First-principles data

Mn17S18 [R-3m]
functional: r2SCAN
enthalpy of formation: -1.05 eV/atom

SrLaGa2 [P21/m]
functional: r2SCAN
enthalpy of formation: -0.59 eV/atom

ScHfRuIr [F-43m]
functional: r2SCAN
enthalpy of formation: -0.99 eV/atom

Mn2Ir [Pnma]
functional: r2SCAN
enthalpy of formation: -0.41 eV/atom

SrYAuSe3 [C2/m]
functional: r2SCAN+rVV10
enthalpy of formation: -1.66 eV/atom

KAg2PuCl6 [R-3]
functional: r2SCAN+U
enthalpy of formation: -1.66 eV/atom

Sc6C2S [P-31m]
functional: r2SCAN
enthalpy of formation: -0.84 eV/atom

HfCrRuAl [F-43m]
functional: r2SCAN
enthalpy of formation: -0.57 eV/atom

CsAlS3 [Cc]
functional: r2SCAN+rVV10
enthalpy of formation: -1.22 eV/atom

Na2FeIO6 [P21/c]
functional: r2SCAN
enthalpy of formation: -1.22 eV/atom

C15b Laves phase CaMgNi4
functional: r2SCAN
enthalpy of formation: -0.14 eV/atom

TbDyNBrCl2 [C2/m]
functional: r2SCAN+rVV10
enthalpy of formation: -2.41 eV/atom

PrPd2Si [Pnma]
functional: r2SCAN
enthalpy of formation: -0.92 eV/atom

SrY2Ag3 [P4/mmm]
functional: r2SCAN
enthalpy of formation: -0.28 eV/atom

Ta2ZnC [P63/mmc]
functional: r2SCAN
enthalpy of formation: -0.45 eV/atom

Cs3K3HgCl8 [R-3m]
functional: r2SCAN+rVV10
enthalpy of formation: -1.99 eV/atom

L12 Ag3Au
functional: r2SCAN
enthalpy of formation: -0.06 eV/atom

Tl3PaU3S8 [R-3m]
functional: r2SCAN+rVV10
enthalpy of formation: -1.42 eV/atom

KUVCl6 [P-31c]
functional: r2SCAN+U+rVV10
enthalpy of formation: -2.00 eV/atom

At2Br [C2]
functional: r2SCAN+rVV10
enthalpy of formation: -0.08 eV/atom

Sr2TiGeO6 [Fm-3m]
functional: r2SCAN
enthalpy of formation: -2.98 eV/atom

LaNdCu2O4 [P-3m1]
functional: r2SCAN
enthalpy of formation: -2.46 eV/atom

HoNi2B2 [C2/c]
functional: r2SCAN
enthalpy of formation: -0.62 eV/atom

YAu2Zn [R-3m]
functional: r2SCAN
enthalpy of formation: -0.68 eV/atom